When the gas-phase dissociative electron attachment e⁻ + GeF4(NH3) → GeF4⁻ + NH3 is calculated with ωB97M-V//ωB97X-D3(BJ) (remark: not checked against measurements), the thermochemical onset at 0 K is -0.78 eV.
When the gas-phase dissociative electron attachment e⁻ + Ge(NHMe)4 → Ge(NHMe)3⁻ + NHMe is calculated with r²SCAN-D4//ωB97X-D3(BJ) (remark: not checked against measurements), the thermochemical onset at 0 K is 1.55 eV.
We ran r²SCAN-D4//ωB97X-D3(BJ) on the gas-phase dissociative electron attachment e⁻ + EtPO3H2 → CH3CH2PO2OH⁻ + H (parent molecule: ethylphosphonic acid) (remark: not checked against measurements) and found that its thermochemical onset at 0 K is 0.81 eV.
We ran CCSD(T)//ωB97X-D3(BJ) on the gas-phase dissociative electron attachment e⁻ + LaMe → La⁻ + CH3 (remark: not checked against measurements; an atom's spin-orbit lowering may be too small) and found that its thermochemical onset at 0 K is 2.26 eV.